Computed values

cubic In2O3, germanium at the indium position adjacent to magnesium at the indium position, q = +1, S = 1/2, 6-fold and 6-fold coordinated In sites with mean O–In distances of 2.18 and 2.19 Å, approximate C1 symmetry | PBEsol on HSE06 geometries (remark: a lower, rearranged state exists) | net spin on all the Ge atoms 0.00 electrons | net spin on all the In atoms -0.01 electrons | net spin on all the Mg atoms -0.01 electrons | net spin on all the O atoms 1.02 electrons
diamond-cubic Ge (Fd-3m), hydrogen in an interstitial position, at the measured lattice, charge 0, spin 1/2, about D3d symmetry | DD-PBE0 on HSE06 geometries (remark: this charge is never the stable one; probably depends on the cell's size) | net spin on all the Ge atoms 0.96 electrons | net spin on all the H atoms 0.04 electrons